{"compound": "an O dangling bond (backed by one Si) near the interface of SiO2 on Si0.75Ge0.25(110) strained to Si", "system": "5.8 Å into the amorphous SiO2 from interface 1", "method": "DFT-HSE06", "remark": "one site in one model; one charge is only metastable; this method missed its lab check", "(0/-1) charge transition level above the VBM of Si0.75Ge0.25 [eV]": -0.70}
{"compound": "amorphous Hf2Si2O5N2", "system": "reaction Hf-O + HF → Hf-F + H-O of one molecule with one Hf-O bond, at one 2.04 Å bond picked for a low transition state, with the attacked Hf bonded to 2 N and 3 O, and the leaving O to 3 Hf at angles of 100° and 143° to the bond, in the product", "method": "r2SCAN+rVV10", "remark": "a learned potential made the glass; the attacked bond doesn't fully break", "Bader charge on the attacked Hf atom [e]": 2.61, "partial charge (Bader) on the leaving O [e]": -1.34, "partial charge (Bader) on the molecule's F [e]": -0.75, "q_Bader(transferred H) [e]": 0.67}
{"compound": "short-circuited NbN(111)/wz-AlN(0001)/NbN(111) heterostructure with each electrode terminated by its Nb plane", "system": "single-domain slab with 8 cation planes, NbN in the NaCl structure strained to fit it, atomically abrupt interfaces", "method": "PBEsol in Quantum ESPRESSO on r2SCAN+rVV10 geometries", "remark": "not checked against measurements; an electrode reconstructed", "out-of-plane internal field E_int in the film (positive if parallel to the polarization) [MV/cm]": -2.8}
{"compound": "Nb", "space_group": "#229", "system": "jump of one solute Rh atom into a neighboring Nb vacancy, d = 2.86 Å, Δ(x, y, z) = (0.5, 0.5, 0.5) in fractional coordinates", "method": "DFT-r2SCAN", "remark": "not checked against measurements", "migration energy E_m [eV]": 1.30}
{"compound": "the aqueous cleavage of the Si-N bond of Si(NH2)3-N(CH3)SiH3 (a cluster model of SiCN) by OH⁻", "system": "3 further explicit waters, etchant at 1 mol/L, associative path", "method": "LC-ωPBE-D3(BJ)/SMD//B3LYP-D4", "remark": "this method missed its lab check", "Gibbs free energy of the reactant complex relative to the separated reactants at 25 °C [kJ/mol]": 32.0, "Gibbs free energy of the first transition state (Si-O bond formation) relative to the separated reactants at 25 °C [kJ/mol]": 70.7, "Gibbs free energy of the first intermediate (adduct) relative to the separated reactants at 25 °C [kJ/mol]": 48.9, "ΔG‡(TS2, H transfer) measured from the separated reactants at 25 °C [kJ/mol]": 51.0, "ΔG(IM2) relative to isolated reactants (adduct, T = 25 °C) [kJ/mol]": 16.6, "Gibbs free energy of the third intermediate (adduct) relative to the separated reactants at 25 °C [kJ/mol]": 62.3}
{"compound": "a single W adatom on Rh(111)", "method": "r2SCAN+rVV10", "remark": "this method missed its lab check on barriers; the slab's magnetism may be an artefact", "hopping barrier along the easiest diffusion direction [eV]": 0.463}
{"compound": "amorphous ternary oxide containing indium and gallium in a mole ratio of 1 to 2", "system": "O atom (neighbours Ga at 1.88 Å (which has 4 O), Ga at 1.89 Å (4 O), In at 2.27 Å (5 O); 2.92 Å from the defect) at an O vacancy holding one H (charge +1; as H on metal; the missing O was bonded to 2 In and 1 Ga; nearest metals Ga at 1.9 Å, In at 2.2 Å, In at 2.4 Å, Ga at 3.0 Å and Ga at 3.4 Å)", "method": "r2SCAN ΔSCF", "remark": "not checked against measurements; a learned potential made the glass; without the cell's charged background, about 0.2 eV higher per unit of positive charge", "ΔE_B(O 1s) with respect to the pristine-film O average [eV]": 0.47}
{"compound": "Si(100)-(2×1) surface with every surface dimer terminated by one H per atom", "system": "etch step (*Si)2SiF2 + F(g) → (*Si)SiF3 + *Si• (F• breaking the Si-Si back bond; once the site has reacted with 1 HF), 1.18 nm² surface cell", "method": "r2SCAN+rVV10", "remark": "not checked against measurements; the path was followed in a higher electronic state", "reaction energy ΔE_r from the isolated reactants to the product [eV]": -4.03}
{"compound": "bixbyite In2O3", "space_group": "#206", "system": "arsenic incorporated on the oxygen sublattice, q = +1, As relaxed off-site, no electron–phonon scattering, defect density 1e20 cm⁻³", "method": "PBEsol (partly with r2SCAN force constants) + T-matrix and Boltzmann transport", "remark": "the same calculation in r2SCAN missed its lab check on dopants that give free carriers; the defect's scattering is probably a little low", "loss of lattice thermal conductivity (LTC) at 300 K [%]": 29, "defect contribution to the thermal resistivity at 300 K [m K/kW]": 32}
{"compound": "fourth intermediate in the aqueous cleavage of the Si-O bond of Si(OSiH3)F2-OSiH3 (a cluster model of SiO2) by H2PO4⁻", "system": "3 further explicit waters, etchant at 1 mol/L, associative path; at this point: adduct", "method": "B3LYP-D4/C-PCM", "r(Si–O_leaving) [Å]": 1.922}
{"compound": "OH-terminated amorphous SiO2 (4.1 OH nm⁻²)", "system": "reaction O-H* + PCl3 → O-PCl2* + HCl, 1.45 nm² supercell", "method": "rev-vdW-DF2//r2SCAN+rVV10", "remark": "r2SCAN+rVV10 missed its lab check on barriers; one patch of a glass that a learned potential made; the slab has a lower form", "activation barrier from the adsorbed state [eV]": 1.31, "ΔE‡ relative to the separated reactants [eV]": 0.73}
{"compound": "gaseous Ta(SiH3)Cl4", "system": "name: tetrachloro(silyl)tantalum", "method": "binary-encounter-Bethe (BEB) theory on Hartree-Fock orbitals with an ωB97M-V threshold", "remark": "not checked against measurements; Hartree-Fock's electronic state may differ from DFT's", "10 eV total electron ionisation (EI) cross-section [Å²]": 0.0631, "12 eV total electron ionisation (EI) cross-section [Å²]": 0.405, "15 eV total electron ionisation (EI) cross-section [Å²]": 2.03, "20 eV total electron ionisation (EI) cross-section [Å²]": 7.10, "30 eV total electron ionisation (EI) cross-section [Å²]": 13.8, "50 eV total electron ionisation (EI) cross-section [Å²]": 18.9}
{"compound": "C", "space_group": "#227", "system": "titanium substitutional, defect conc. 1E20/cm³, charge 0", "method": "PBEsol (partly with r2SCAN force constants) + T-matrix and Boltzmann transport", "remark": "the same calculation in r2SCAN missed its lab check; from a small supercell, whose images affect the defect strongly", "average defect scattering rate of 4 THz phonons from mass contrast alone [ns⁻¹]": 0.49, "average defect scattering rate of 6 THz phonons from mass contrast alone [ns⁻¹]": 3.4, "average defect scattering rate of 8 THz phonons from mass contrast alone [ns⁻¹]": 19, "average defect scattering rate of 12 THz phonons from mass contrast alone [ns⁻¹]": 310, "average defect scattering rate of 16 THz phonons from mass contrast alone [ns⁻¹]": 94, "average defect scattering rate of 24 THz phonons from mass contrast alone [ns⁻¹]": 74}
{"compound": "layered hexagonal GaN alloyed with Sc (41.7% of the cation sublattice), flat layers imposed", "system": "lattice-matched in plane to wurtzite (0001), biaxially strained by +2%, one SQS supercell (Ga28Sc20N48)", "method": "DFT (LDA)", "remark": "not checked against measurements", "ΔE vs. wurtzite film [meV per formula unit]": 139.8}
{"compound": "interstitial O2 in a-InGaZnO with In:Ga:Zn = 1:3:6", "system": "average over sites adjacent to voids", "method": "DFT-HSE06", "remark": "a learned potential made the glass; not checked against measurements, and a related check on crystals missed", "defect correlation energy U_eff [eV]": 0.05}
{"compound": "breakdown of CH3CC already adsorbed on ruthenium (10-11) into CH3C* and adsorbed C", "method": "RPBE//rev-vdW-DF2", "remark": "not checked against measurements", "reaction energy for separately adsorbed reactants and products [eV]": -0.71}